First-principles data

DFT-PBEsol gives La3TlC [Pm-3m] a density of states N(E) averaged over approximately E_F ± 0.4 eV of 0.759 states/eV per atom.

DFT-HSE06 predicts that As substituting for Si (5-fold site) in Ba2Au4AgSi3 [C222] (1 in 9) has a density of states N(E) averaged over approximately E_F ± 0.4 eV of 0.301 states/eV per atom.

DFT-PBEsol predicts that selenium incorporated on the arsenic sublattice (SeAs) (next to 1 Al and 3 Ga) in Ga2Al4N3As3 [P3m1] (sublattice concentration 1/9) has a density of states N(E) averaged over approximately E_F ± 0.4 eV of 0.138 states/eV per atom.

DFT (LDA) gives Ti substituting for W in hexagonal WC [P-6m2] (1 in 18) a density of states N(E) averaged over approximately E_F ± 0.4 eV of 0.263 states/eV per atom.